r²SCAN+U gives AgNiFeF6 (P42/mmc, No. 131) a density of 4.65 g/cm³.